Computed values

Calculations on interstitial B at the metastable form of the coincidence interface of Si-terminated NiSi2(111) with N-terminated TiN(111) (one solute atom per 0.88 nm², matched at 7:12 surface cells, rotated by 10.9°, TiN strained by -2.8% and -2.8%) with DFT-PBEsol (remark: the same calculation in r2SCAN missed its lab check; an idealized interface, with no sites tried inside the TiN; the clean interface may be only metastable; the conductor would break within itself first; the fracture surfaces are metastable) yield a Rice-Wang change in the work of separation per solute atom (negative if embrittling) (solute on the TiN fracture surface) of -2.69 eV. With r²SCAN ΔSCF on r²SCAN+rVV10 geometries, we obtain for an F atom (in F4Mo; bonded to Mo; F-Mo 1.82 Å) of reacted MoF6 (split into F3Mo (on N) and 3 × F (on Si)) on bare β-Si3N4 (0001) surface (surface concentration Γ = 0.67 nm⁻²) (remark: its lab check passed, but had no case like this; the surface is metastable, as it has a lower form; other products may be lower; less sure, as electrons probably drifted into a level that the hole pulls down) a core-level F 1s binding energy (from the vacuum level of the adsorbate-free surface, calibrated to one measured line) of 691.86 eV. Calculations on a-InGaZnO (In:Ga:Zn = 5:1:6) with one O atom replaced by Cl with HISS (remark: a learned potential made the glass; not checked against measurements; some of the neutral vacancies are shallow in r2SCAN, and may ionise in a larger cell) yield a standard deviation over sites of the Fermi level, counted upwards from the conduction band minimum, at which the ion takes two electrons and parts into a neutral O vacancy and a distant ion (charge +1) of 0.40 eV. Calculations on Sb(Zn) in magnesium zinc selenide MgZnSe2 (P-4m2, #115) (ordered alloy) with DFT-HSE06 yield a distance from the Sb atom to its nearest neighbour, Se (charge 0) of 2.70 Å, a displacement of the Sb atom from the lattice site (charge 0) of 0.77 Å, a distance from the Sb atom to its nearest neighbour, Se (charge -1) of 2.76 Å and a displacement of the Sb atom from the lattice site (charge -1) of 0.90 Å. With transition-state theory with Eckart tunneling on ωB97M-V//ωB97X-D3(BJ), we obtain for the gas-phase protolysis Ru(CH3)Cp(CO)2 + N2H4 → Ru(NH2NH)(CH3)(CO)2 + CpH (remark: this method missed its lab check on rates) a log10 of the reaction probability per collision (100 °C, high-pressure limit) of -21.2, a log10 of the reaction probability per collision (200 °C, high-pressure limit) of -18.0, a log10 of the reaction probability per collision (300 °C, high-pressure limit) of -15.8 and a log10 of the reaction probability per collision (400 °C, high-pressure limit) of -14.3. Calculations on a perovskite SrZrO3/BaZrO3 (111) superlattice (periodic 2/2 stack of cation planes, vanishing stress tensor, sp. gr. P-1) with r²SCAN+rVV10 (remark: not checked against measurements) yield a largest displacement of O from its ideal site of 0.43 Å. Calculations on a self-supporting film (orientation (111), thickness 0.71 nm) of Au (Fm-3m, #225) (3 layers of atoms, upper face decorated with ordered fluorine adatoms at an areal density of 6.8 nm⁻²) with PBEsol on rescaled r²SCAN geometries (remark: not checked against measurements) yield an adsorption energy per F atom (against ½ F2, negative if bound, without zero-point energy) of -1.61 eV. Calculations on HI adsorbed on Ni/Si-terminated NiSi(111) precovered with 13.0 O per nm² (1.16 nm² cell) with rev-vdW-DF2 (remark: the surface itself rearranges; the layer rearranges into a lower form than its reference; the layer has a lower arrangement that the search missed; may include a further rebuilding of the surface) yield a shortest bond from adsorbate I to surface Si of 3.10 Å and a I-H bond length within the adsorbate of 1.64 Å. Calculations on Si on Ga's site with added H near the interface of pseudomorphic Al0.25Ga0.75N on GaN(0001) (4.2 Å into the Al0.25Ga0.75N from interface 1, the Ga face, (0001), of GaN against Al0.25Ga0.75N) with HISS (remark: one site in one model; a metastable level in HSE06; the passivant doesn't stay bonded at the defect; the same calculation in HSE06 missed its lab check) yield a transition level above valence band of GaN (+1/0) of 1.87 eV. Calculations on Re(Ga) in gallium nitride GaN (+1 charge state, S = 1/2, symmetry close to Cs) with PBEsol on HSE06 geometries yield a net spin on all the Ga atoms of 0.10 electrons, a net spin on all the N atoms of 0.23 electrons and a net spin on all the Re atoms of 0.67 electrons. Calculations on Na(Ga) in gallium arsenide GaAs (charge -1, spin 1/2, about C3v symmetry, nucleus: Ga with 4 As at 2.44 to 2.46 Å, 2.44 Å from the atom with the most spin, mean of 3 alike) with PBEsol on HSE06 geometries (remark: the isotropic part lacks core polarization) yield an isotropic ⁶⁹Ga hyperfine coupling a of -28.2 MHz and an axial ⁶⁹Ga hyperfine coupling b (A∥ = a + 2b) of -1.48 MHz. Calculations on Bi(Se) in rock-salt PbSe (Fm-3m, #225) (using elemental reference phases for the atomic chemical potentials) with rev-vdW-DF2 with HSE06 band edges (remark: not checked against measurements) yield a formation energy with Fermi level in mid gap of 1.94 eV and a most stable charge with Fermi level in mid gap of -1 e. With r²SCAN+rVV10, we obtain for Hf0.5Zr0.5O2:(La,Mo) in the polar Pca2₁ phase, on 12.5% and 6.25% of cation sites respectively (0 GPa, Hf13Zr13La4Mo2O64 quasirandom supercell, single configuration) an effective coordination number of Mo of 4.8, a mean bond length of Mo of 1.879 Å, an effective coordination number of O of 3.0 and a mean bond length of O of 2.119 Å. Calculations on Si(Al)-V(N) in aluminum nitride AlN (charge -3, spin 1/2, about Cs symmetry, nucleus: N with 3 Al at 1.80 to 1.82 Å, 2.66 Å from the atom with the most spin, mean of 2 alike) with DFT-HSE06 (remark: the sign means little, as η is near 1) yield a quadrupole coupling eQVzz/h of ¹⁴N of 0.24 MHz and a field-gradient asymmetry η of 0.98. With RPBE, we obtain for O on S's site in 2H-MoS2 (P63/mmc) (2H polytype, at the measured lattice, charge 0, C3v symmetry, local vibrational mode: the 2nd highest of 3, 2-fold degenerate) (remark: may lie within the host's longitudinal optical band) a harmonic wavenumber of 472 cm-1. With DD-RSH-CAM + a hydrogenic model with r²SCAN's band mass, we obtain for P(S) in galena (PbS) (remark: spin-orbit coupling matters here, and is left out; this method missed its lab check) a transition level above valence band (0/-1) of 0.00 eV and a transition level below conduction band (0/-1) of 0.59 eV.